- ScAl7N8 in Cm, no. 8, Mg_{Sc} defect, ordered alloy, at the chemical-potential limit that minimizes the defect formation energy, μ_Mg = -0.85 eV and μ_Sc = -3.33 eV referenced to the elements: r2SCAN with HSE06 band edges + a polaron self-interaction correction (remark: the host itself is unstable; the chemical potentials are unsure; not checked against measurements) formation energy with Fermi level at valence band top (charge 0) 0.88 eV
- polar orthorhombic (Pca21) Hf0.5Zr0.5O2 with La on 6.25% of the cation sites and Ta on 6.25% of the cation sites, biaxially strained (0%) (001) film, one Hf14Zr14La2Ta2O64 special quasi-random supercell, monodomain state, direction 1 the long axis and direction 3 the polar axis, with P measured from fluorite: GGA-PBEsol (remark: not checked against measurements) elastic constant C44 81 GPa, elastic constant C55 79 GPa, elastic constant C66 116 GPa
- titanium trialuminide (Al3Ti) in I4/mmm, no. 139, off-center H on Al's site, Al 4d site, D0_22 structure: RPBE (remark: not checked against measurements) formation energy relative to that of H's most stable site (extreme Al-rich limit, where a native defect costs no energy) 2.23 eV, formation energy relative to that of H's most stable site (extreme Ti-rich limit, where a native defect costs no energy) 1.63 eV, formation energy relative to that of H's most stable site (chemical potentials midway between their two extremes) 1.93 eV
- amorphous TiO2 with 4.1 OH per nm², reaction O-H* + MoO2Cl2 → O-MoO2Cl* + HCl at a full inhibitor layer of butylphosphonic acid (bound by BuPO3H2 + OH* → PC4H10O3* + H2O; 3.4 per nm²), less one molecule per cell,, 1.46 nm² cell, gas at 10 Pa: transition-state theory on HSE06-D3(BJ)//r2SCAN+rVV10 (remark: not checked against measurements; a lower path may exist; an unconfirmed saddle; one patch of a glass that a learned potential made; the reference layer relaxed to a lower form; the separated products may be too high; with estimated vibrations) log10 of the net rate per site in s⁻¹, ignoring competing reactions (250 °C) -6.2, log10 of the net rate per site in s⁻¹, ignoring competing reactions (400 °C) -4.4, log10 of the net rate per site in s⁻¹, ignoring competing reactions (550 °C) -3.4
- CH3NH(a) → CH3(a) + NH(a), θ-CuAl2(001), Al termination: RPBE//rev-vdW-DF2 (remark: not checked against measurements) reaction energy (each species adsorbed separately) -0.95 eV
- wurtzite GaN co-doped with Zn (12.5% of cation sites) and Zr (12.5% of cation sites), fully relaxed, single Ga36Zn6Zr6N48 SQS: r2SCAN+rVV10 mean Born effective charge of N (perpendicular to c) -2.75 e, mean Born effective charge of N (along c) -2.92 e
- the gas-phase dissociation TiO(OH)⁺ → Ti(OH) + O⁺: ωB97M-V//ωB97X-D3(BJ) (remark: not checked against measurements; a ground state's spin is unsure) dissociation energy at 0 K 13.38 eV
- diamond cubic silicon, Cd_{i} defect, charge +1, spin 1/2, about Td symmetry, nucleus: Si with 4 Si at 2.36 Å, 7.08 Å from the atom with the most spin, mean of 4 alike: DD-PBE0 on HSE06 geometries (remark: this charge is never the stable one; probably depends on the cell's size; the isotropic part lacks core polarization) isotropic ²⁹Si hyperfine coupling a -4.63 MHz, axial ²⁹Si hyperfine coupling b (A∥ = a + 2b) -0.01 MHz
- amorphous Al2O3 with 7.2 OH per 100 Å² of surface, HfCl4 adsorbed on a full inhibitor layer of (dimethylamino)trimethylsilane (bound by SiMe3(NMe2) + H* → SiC3H9* + C2H7N; 2.7 per nm²), less one molecule per cell,, 1.11 nm² periodic slab, gas held at 10 Pa: transition-state theory on rev-vdW-DF2//r2SCAN+rVV10 (remark: not checked against measurements; one patch of a glass that a learned potential made; the slab has a lower form; with estimated vibrations) log10 of the equilibrium fractional coverage by the intact molecule, ignoring reactions (250 °C) -0.1
- Ta(C2H5)Br4···Zn(C2H5)Br product complex formed by gas-phase ligand exchange between TaBr5 and Zn(C2H5)2, spin singlet: PW6B95-D3(BJ)//ωB97X-D3(BJ) (remark: not checked against measurements) enthalpy at 298 K relative to the separated reactants -123.1 kJ/mol
- anatase TiO2 with 2 Er for Ti and 1 O vacancy in 12 formula units, lowest arrangement found, stress-free, space group P1, the ideal anatase cell's axes a ≤ b: DFT-LDA (remark: not checked against measurements) lattice constant a 3.757 Å, lattice constant b 3.811 Å, lattice constant c 9.911 Å, volume per formula unit 35.47 Å³, largest deviation of a cell angle from 90° 0.4 degrees
- bare W(110) surface, HfCl4 adsorbed on a full inhibitor layer of N,N-dimethylaniline (bound by PhNMe2 → C8H10N* + ½ H2; 2.0 per nm²), 1.48 nm² periodic slab, gas held at 10 Pa: transition-state theory on r2SCAN+rVV10 (remark: not checked against measurements; with estimated vibrations) log10 of the equilibrium fractional coverage by the intact molecule, ignoring reactions (250 °C) -3.6
- the reaction SiH2F2* → SiHF2* + H* on Si-terminated MnP-type RhSi(011) (axes b < a < c): r2SCAN+rVV10//rev-vdW-DF2 (remark: not checked against measurements) reaction energy (each species adsorbed separately) -1.04 eV
- pristine Cu(111), ordered monolayer of the alkyne C6H10 (R-C≡CH → RCC* + ½ H2, R = butyl), coverage 5.21 molecules nm⁻², 2 per surface cell: BEEF-vdW on rev-vdW-DF2 geometries (remark: this kind of calculation missed its lab check; such changes were mostly too negative) change in work function on coating -1.87 eV
- CH3NC(CH2)N(ads) → CH2NC(CH2)N(ads) + H(ads) on Si-terminated NiSi2(111): rev-vdW-DF2 (remark: this method missed its lab check) activation barrier from the adsorbed reactant 1.25 eV
- a-InGaZnO4 obtained at a quenching rate of 270 K ps⁻¹, O atom (bonded to 1 In and 2 Zn; 3.51 Å from the defect) at interstitial H (charge -1; as H on metal; nearest metals Zn at 1.7 Å, Zn at 1.7 Å, Zn at 2.4 Å, Zn at 2.5 Å and Zn at 3.0 Å): HSE06 on r2SCAN geometries (remark: such values missed their lab check; a learned potential made the glass; usually not the lowest form at this charge) quadrupole coupling C_Q of ¹⁷O 5.06 MHz